Calculated properties

We ran r²SCAN+rVV10 on the (110) surface of Heusler Ni2MnSn in Fm-3m (8.4 Å film) and found that its density of states within about 0.2 eV of the Fermi energy is 0.572 states/eV per atom, its spin polarization near E$_{F}$ is -27.99 % and its max. atomic spin moment m$_{s}$ is 4.060 Bohr magnetons.
When a (0001)-oriented film of silver (Ag) (approximately 7 Å thick, with Cu on the outermost Ag sites) is calculated with PBEsol+D3(BJ) (remark: doubtful), the density of states within about 0.2 eV of the Fermi energy is 0.353 states/eV per atom.
We ran r2SCAN on NiFe(001) surface in Pmma, no. 51 (4.3 Å thick film) and found that its density of states within about 0.2 eV of the Fermi energy is 0.604 states/eV per atom, its spin polarization near E$_{F}$ is -48.97 % and its max. atomic spin moment m$_{s}$ is 3.153 Bohr magnetons.
We ran PBEsol on VWN2 in Imm2 and found that its density of states within about 0.2 eV of the Fermi energy is 0.492 states/eV per atom, its Fermi-surface average of v$_{F}$ is 4.104 10⁵ m/s, its G$_{H}$ is 250.7 GPa, its E$_{Hill}$ is 618.2 GPa, its Poisson's ratio (Voigt–Reuss–Hill average) is 0.233 and its polycrystalline P-wave velocity is 7.806 km s⁻¹.
When the (100) surface of WGeSi in Cmmm (9.3 Å film) is calculated with vdW-DF2, the density of states within about 0.2 eV of the Fermi energy is 0.548 states/eV per atom.
We ran PBE on Ti$_{2}$WSi$_{6}$(001) surface in C2/m, no. 12 (9.1 Å thick film) and found that its density of states within about 0.2 eV of the Fermi energy is 0.547 states/eV per atom.
When HfSeTe in P3m1, no. 156 is calculated with MS2, the density of states within about 0.2 eV of the Fermi energy is 0.206 states/eV per atom and the Fermi-surface average of v$_{F}$ is 4.066 10⁵ m/s.
When Hf$_{3}$C$_{2}$N(100) surface in C2/m, no. 12 (13.7 Å thick film) is calculated with PBE, the density of states within about 0.2 eV of the Fermi energy is 0.225 states/eV per atom.